Formula & Space group & Case & Functional & Remark & Result \\
\hline
cubic Y$_2$O$_3$ & - & Be substituting for Y, Wyckoff 8a site, 6-fold coordinated by O, mean neighbour distance 2.28 Å & DFT-r2SCAN & this charge state isn't settled & QTAIM charge of the Be atom with the defect in the +3 charge state 1.76 e; QTAIM charge of the Be atom with the defect in the +2 charge state 1.76 e; QTAIM charge of the Be atom with the defect in the -1 charge state 1.75 e \\
ordered Sc$_{0.125}$Al$_{0.875}$N & Cm & Be substituting for Sc, atomically ordered alloy & DFT-r2SCAN & - & QTAIM charge of the Be atom with the defect in the -1 charge state 1.73 e \\
cubic diamond (C) & - & substitutional Be & DFT-r2SCAN & - & QTAIM charge of the Be atom with the defect in the +1 charge state 1.63 e; QTAIM charge of the Be atom with the defect in the -1 charge state 1.62 e; QTAIM charge of the Be atom with the defect in the -2 charge state 1.62 e \\